First-principles data

HIrS2 (R3m); TPSS; heat of formation -0.21 eV atom⁻¹